DFT results

Compound  Symmetry  Theory  Directionally averaged hole effective mass (harmonic mean) [m₀]
InGaAl4P6  C222  r2SCAN  0.319